First-principles data

- rhombohedral Y2C(10-14) on top of tetragonal BiOF(001): r2SCAN+rVV10 with HSE06 band edges (remark: this method failed a lab check: a barrier's change between two metals on one substrate) electron Schottky barrier -0.245 eV, hole Schottky barrier 4.45 eV
- Sn on GaSb(110): r2SCAN with HSE06 band edges (remark: this method failed a lab check: a barrier's change between two contacts on one III–V crystal; this method failed a lab check: a barrier's change between two nitrides or other such compounds on Si or Ge) electron Schottky barrier 0.399 eV, hole Schottky barrier 0.138 eV
- Pb(111)/TiO2(101) (anatase structure): r2SCAN+rVV10 with HSE06 band edges electron Schottky barrier 0.238 eV
- P63/mmc Ti2GaN(0001) on R-3m KLaS2(0001), fit 2: r2SCAN+rVV10 with HSE06 band edges (remark: this method failed a lab check: a barrier's change between two metals on one substrate) electron Schottky barrier 3.10 eV, hole Schottky barrier 0.349 eV
- NiGe on InP(110): r2SCAN with HSE06 band edges (remark: this method failed a lab check: a barrier's change between two contacts on one III–V crystal; this method failed a lab check: a barrier's change between two nitrides or other such compounds on Si or Ge) electron Schottky barrier 0.253 eV, hole Schottky barrier 1.08 eV
- Ni(001)/CaF2(111) (fluorite structure): r2SCAN+rVV10 with HSE06 band edges electron Schottky barrier 3.69 eV
- orthorhombic Ag3Sn(001) on top of monoclinic La2SiO5(10-1): r2SCAN+rVV10 with HSE06 band edges (remark: this method failed a lab check: a barrier's change between two metals on one substrate) electron Schottky barrier 2.89 eV, hole Schottky barrier 3.35 eV
- Pnma SrRuO3(100) on P213 ZrOS(110): r2SCAN+rVV10 with HSE06 band edges (remark: this method failed a lab check: a barrier's change between two metals on one substrate) electron Schottky barrier 2.24 eV, hole Schottky barrier 1.24 eV
- hexagonal HfB2(10-11) on top of hexagonal BaAl2O4(0001): r2SCAN+rVV10 with HSE06 band edges (remark: this method failed a lab check: a barrier's change between two metals on one substrate) electron Schottky barrier 1.93 eV, hole Schottky barrier 3.71 eV
- cubic ScAs(100) on top of tetragonal BaO2(001), coincidence cell 2: r2SCAN+rVV10 with HSE06 band edges (remark: this method failed a lab check: a barrier's change between two metals on one substrate) electron Schottky barrier 2.84 eV, hole Schottky barrier 1.02 eV
- Fm-3m VH2(110) on Ama2 Sr2GeSe4(010): r2SCAN+rVV10 with HSE06 band edges (remark: this method failed a lab check: a barrier's change between two metals on one substrate) electron Schottky barrier 0.442 eV, hole Schottky barrier 2.19 eV
- hexagonal Ti2AlC(0001) on top of rhombohedral CsICl2(01-12): r2SCAN+rVV10 with HSE06 band edges (remark: this method failed a lab check: a barrier's change between two metals on one substrate) electron Schottky barrier 1.90 eV, hole Schottky barrier 1.30 eV
- cubic FeNi3(110) on top of hexagonal Li3N(10-10): r2SCAN+rVV10 with HSE06 band edges (remark: this method failed a lab check: a barrier's change between two metals on one substrate) electron Schottky barrier 0.168 eV, hole Schottky barrier 1.84 eV
- Mg on InAlP2(001): r2SCAN with HSE06 band edges (remark: this method failed a lab check: a barrier's change between two contacts on one III–V crystal; this method failed a lab check: a barrier's change between two nitrides or other such compounds on Si or Ge) electron Schottky barrier 0.944 eV, hole Schottky barrier 1.29 eV
- cubic Cu3Au(100) on top of orthorhombic CdP2(100): r2SCAN+rVV10 with HSE06 band edges (remark: this method failed a lab check: a barrier's change between two metals on one substrate) electron Schottky barrier 0.873 eV, hole Schottky barrier 1.24 eV
- cubic AcH2(110) on top of tetragonal ZnGeAs2(101): r2SCAN+rVV10 with HSE06 band edges (remark: this method failed a lab check: a barrier's change between two metals on one substrate) electron Schottky barrier 0.428 eV, hole Schottky barrier 0.594 eV
- I4/mmm WSi2(001) on F-43m GaP(110): r2SCAN+rVV10 with HSE06 band edges (remark: this method failed a lab check: a barrier's change between two metals on one substrate) electron Schottky barrier 1.29 eV, hole Schottky barrier 0.926 eV
- tetragonal TaRu(111) on top of trigonal AgScSe2(10-10): r2SCAN+rVV10 with HSE06 band edges (remark: this method failed a lab check: a barrier's change between two metals on one substrate) electron Schottky barrier 0.874 eV, hole Schottky barrier 0.477 eV
- La(111)/CaO(001) (rock salt structure): r2SCAN+rVV10 with HSE06 band edges electron Schottky barrier 1.14 eV
- rhombohedral Y2C(0001) on top of rhombohedral MoS2(0001): r2SCAN+rVV10 with HSE06 band edges (remark: this method failed a lab check: a barrier's change between two metals on one substrate) electron Schottky barrier 0.735 eV, hole Schottky barrier 0.676 eV
- Pm-3m LuMg(110) on Ima2 Ca2Ga2O5(010): r2SCAN+rVV10 with HSE06 band edges (remark: this method failed a lab check: a barrier's change between two metals on one substrate) electron Schottky barrier 0.274 eV, hole Schottky barrier 3.73 eV
- TiAl on AlAs(001): r2SCAN with HSE06 band edges (remark: this method failed a lab check: a barrier's change between two contacts on one III–V crystal; this method failed a lab check: a barrier's change between two nitrides or other such compounds on Si or Ge) electron Schottky barrier 0.571 eV, hole Schottky barrier 1.42 eV
- cubic Ir(111) on top of trigonal SrZn2P2(0001): r2SCAN+rVV10 with HSE06 band edges (remark: this method failed a lab check: a barrier's change between two metals on one substrate) electron Schottky barrier 0.560 eV, hole Schottky barrier 0.885 eV
- ZrGe on Ge(001): r2SCAN with HSE06 band edges electron Schottky barrier 0.519 eV, hole Schottky barrier 0.133 eV